Simulation summary

Task: estimate the LDA result for Y-doped antipolar orthorhombic Pbca Hf0.5Zr0.5O2 with 6.25% Y on the cation sites and 1.56% charge-compensating O vacancies on the O sites (in-plane cell vectors of the polar phase's (001) plane scaled by +2% biaxial strain, own orientation of lowest energy, one special quasi-random Hf15Zr15Y2O63 cell) (remark: not checked against measurements).
Answer: shortest cell edge in the pseudocubic setting 4.907 angstrom, second-longest pseudocubic lattice parameter 5.112 angstrom and maximum pseudocubic lattice parameter 5.311 angstrom

Task: estimate the ωB97M-V//ωB97X-D3(BJ) result for dissociative electron capture by gaseous C2H5Br to form atomic hydrogen and CH2BrCH2⁻ (a loose cluster of fragments) (parent molecule: bromoethane) (remark: not checked against measurements).
Answer: thermochemical onset at 0 K 1.03 eV

Q: What does RPBE//rev-vdW-DF2 give for Ti(CH3CH(CH3)OH)(NH)(ads) on TiN(100) (N/Ti termination) (remark: the same calculation in rev-vdW-DF2 missed its lab check)?
A: The formation energy relative to Ti(s), CH4(g), H2O(g), NH3(g) and H2(g) is 3.18 eV.

Q: What does ωB97M-V//r²SCAN+rVV10 give for the reaction N-H* + HfCp(NMe2)3 → N-Hf(C5H5)(NMe2)2* + HNMe2 (HfCp(NMe2)3 = (cyclopentadienyl)tris(dimethylamido)hafnium) at a full inhibitor layer of acetic acid (bound by AcOH + NH2* → C2H3O2* + NH3; 4.3 per nm²) on amorphous Si3N4 with 4.3 NH2 and 4.3 NH per nm² (1.16 nm² cell) (remark: not checked against measurements; its edge-sharing tetrahedra may be unusually reactive; one patch of a glass that a learned potential made; the slab has a lower form)?
A: The E(separated products) − E(separated reactants) is 0.04 eV.

Task: estimate the scalar-relativistic r²SCAN result for a pair of neutral O atoms in vacuum (lowest state found, head-on (180° c.m. scattering), c.m. energies) (remark: not checked against measurements; the basis may hold a barely bound electron too tightly).
Answer: classical turning point at 30 eV 0.722 angstrom

Task: estimate the DD-PBE0 on HSE06 geometries result for a vacancy of O next to a vacancy of Sr in tetragonal SrTiO3 (I4/mcm) (charge +1, spin 1/2, on the O site with 4 Sr and 2 Ti at a mean 2.49 Å, about C1 symmetry, nucleus: O with 2 Ti at 1.87 to 1.94 Å and 3 Sr at 2.77 to 2.84 Å, 2.68 Å from the atom with the most spin) (remark: this charge is never the stable one; some of the distortion may be the host's own).
Answer: ¹⁷O hyperfine coupling (Axx + Ayy + Azz)/3 -1.64 MHz, anisotropic part b of the ¹⁷O hyperfine interaction (A∥ = a_iso + 2b) -2.80 MHz, nuclear quadrupole coupling constant of ¹⁷O -0.88 MHz and site spin magnetisation (Voronoi-cell integration) 0.013 electrons

Q: What does r²SCAN + Landauer transport give for the (10-14)[1-210] symmetric tilt grain boundary in hcp Re (remark: this method missed its lab check; may not be converged)?
A: The resistance–area product (RA) is 0.806 fΩ m², the 1 − T̄ (T̄ = mean electron transmission probability) is 53.5 % and the area-normalized Landauer conductance is 0.6633 ×10¹⁵ S/m².

Q: What does PBE0-D3(BJ)/SMD//B3LYP-D4 with no outer waters give for the aqueous conversion of [La(C2H6O7P2)(H2O)6]⁺ (square antiprismatic, singlet, ligand bound by 2 phosphoryl O, protonated at alcohol O and phosphoryl O ×2) to [La(C2H6O7P2)(H2O)6]⁺ (dodecahedral, singlet, ligand bound by 2 phosphoryl O, protonated at alcohol O and phosphoryl O ×2) (ligand, in any protonation state: 1-hydroxyethane-1,1-diphosphonate) (remark: not checked against measurements)?
A: The standard Gibbs free energy change at 25 °C is 0.1 kJ mol⁻¹.

Task: estimate the HSE06 + Boltzmann transport with a constant relaxation time result for B20 RhGe (at the r2SCAN equilibrium geometry) (remark: the same calculation in r2SCAN missed its lab check on Hall coefficients for a constant mean free path; the mean Hall coefficient's sign depends on the scattering that is assumed).
Answer: 295 K ordinary Hall coeff. (low field, − for electrons, + for holes) 9.57 ×10⁻¹⁰ m³/C

Q: What does ωB97M-V//ωB97X-D3(BJ) give for gaseous CH3CH(CH2)OH (remark: not checked against measurements)?
A: The adiabatic electron affinity is 0.64 eV.

Q: What does r2SCAN give for an added Y atom (bonded to 7 O at 2.10 to 2.67 Å and 1 N at 2.87 Å; 2.8 Å into the monoclinic HfO2(010) from the electrode's outer plane) at Y on Hf's site (2.8 Å into the monoclinic HfO2(010) from the electrode's outer plane) in a stack of monoclinic HfO2(010) sandwiched between TiN(001) electrodes (remark: one small model of the interface; the stack has a lower, rebuilt form)?
A: The ground-state Bader charge of Y is 2.24 e and the number of screening electrons drawn onto the core-hole atom in states within roughly 1 eV of the Fermi energy is 0.19.

Q: What does PBEsol give for Ti in fcc Al (at the Σ3 (112)[1-10] STGB) (1.28 solutes per nm² of boundary) (remark: the same calculation in r2SCAN missed its lab check)?
A: The most negative segregation energy among the sites, from the most stable site in bulk Al (negative = attractive) is -0.12 eV.

Task: estimate the HSE06 result for a-InGaZnO4 (cooled at 3 K/ps) with interstitial O (at a site where it rests at charge 0 as a peroxide ion, with O bonded to Zn at 1.97 Å, Ga at 2.11 Å, In at 2.29 Å, and O bonded to Zn at 2.08 Å, Zn at 2.14 Å, Fermi level at the conduction band minimum, against ½O2) (remark: a learned potential made the glass; not checked against measurements, and a related check on crystals missed; a single hole may be bound too weakly; one site in one model).
Answer: formation energy in charge state -1 0.32 eV

Q: What does PBEsol give for arsenic on Si sites in the tetragonal WSi2(110) / Ti-terminated TiN(111) coincidence interface (area per solute 0.71 nm², supercell with 4:9 surface cells, rotation angle 0.2°, in-plane strains in TiN of 1.2% and 0.4%) (remark: not checked against measurements; an idealized interface, with no sites tried inside the TiN)?
A: The min E_seg vs. substitutional solute in bulk WSi2 (E_seg < 0: segregation favored) is -0.63 eV.

Q: What does r2SCAN give for Ag (fcc) STGB Σ13 [-111] (431)?
A: The minimum Ag–Ag separation is 2.64 angstrom.

Q: What does RPBE on rescaled rev-vdW-DF2 geometries give for the Ta_Co defect 4.1 Å beneath the Al/Co-terminated (110) surface of CoAl (remark: the same calculation in rev-vdW-DF2 missed its lab check on pure metals; run without spin, though it may be magnetic)?
A: The formation energy of substitutional Ta on the Co site, referenced to solid Ta and ferromagnetic solid Co is 2.63 eV.

Task: estimate the ωB97X-D3(BJ) result for gaseous Sc(OH)⁺ (doublet, cation of: hydroxoscandium).
Answer: zero point energy (ZPE) 0.348 eV

Q: What does r2SCAN give for Zr2CS MAX phase (at the r2SCAN equilibrium geometry)?
A: The ballistic-limit conductance per cross-sectional area, current crossing the (0001) plane is 0.172 ×10¹⁵ S/m², the ballistic-limit conductance per cross-sectional area, current crossing the (10-10) plane is 0.285 ×10¹⁵ S/m², the ballistic-limit conductance per cross-sectional area, current crossing the (11-20) plane is 0.283 ×10¹⁵ S/m² and the ballistic-limit conductance per cross-sectional area, current crossing the (10-11) plane is 0.282 ×10¹⁵ S/m².

Task: estimate the r2SCAN result for F on O's site in amorphous In-Ga-Zn oxide (In:Ga:Zn = 3:2:1) (at an O site originally bonded to Ga at 1.88 Å, Ga at 1.89 Å, In at 2.25 Å, In at 2.29 Å, Fermi level at the conduction band minimum, against ½F2 and ½O2) (remark: a learned potential made the glass; not checked against measurements; one site in one model).
Answer: formation energy in charge state +1 -0.68 eV

Q: What does ωB97M-V/C-PCM//B3LYP-D4 give for the aqueous cleavage of the Si-H bond of Si(GeH3)(OH)2-H (a cluster model of SiGe) by HF (3 further explicit waters, etchant at 1 mol/L, an alternative to the lowest path found, associative path) (remark: this method missed its lab check; a structure keeps a stray imaginary mode)?
A: The activation free energy at 25 °C (largest rise from the reactants or any earlier minimum) is 75.9 kJ mol⁻¹.

Q: What does CCSD(T)//ωB97X-D3(BJ) give for gaseous FeCl(CO)2 (name: dicarbonylchloroiron) (remark: not checked against measurements; a ground state's spin is unsure)?
A: The vertical IP is 8.10 eV, the adiabatic ionization potential is 7.70 eV, the vertical electron affinity EA_v is 1.58 eV and the adiabatic electron affinity is 2.22 eV.

Q: What does r²SCAN+rVV10 give for an unsupported (110) nanosheet comprising 8 cationic layers of orthorhombic Pca21-Hf0.5Zr0.5O2 (polar axis: c, ordering: alternate Hf and Zr planes, adsorbate loading per face: 2 H2O per 37 Å²) (remark: not checked against measurements; sensitive to the arrangement of H)?
A: The ⟨q_Bader⟩ of cations in cation layer 7 (numbered from the higher-E_vac side) is 2.67 e and the ⟨q_Bader⟩ of cations in cation layer 8 (numbered from the higher-E_vac side) is 2.67 e.

Q: What does LAK on r²SCAN geometries give for β-Ga2O3 (C2/m) with Nb on 8.33% of the Ga sites (3.2×10²¹ cm⁻³) (periodic array of neutral dopants, site beside 6 O, at the undoped r2SCAN lattice, site symmetry m, no spin-orbit coupling) (remark: not checked against measurements; dopant states pin the Fermi level, so the carrier count is an estimate)?
A: The electron–dopant coupling strength (RMS matrix element × cell volume, Δk = 0.87 Å⁻¹, 1.74 eV from the CB edge) is 24 eV Å³.

Q: What does rev-vdW-DF2//r²SCAN+rVV10 give for SiH3(NiPr2) adsorbed at the bare (101) facet of anatase-phase TiO2 (intact molecule, surface coverage 0.86 nm^-2) (remark: not checked against measurements)?
A: The Ead (negative values indicate attraction to the surface) is -0.75 eV.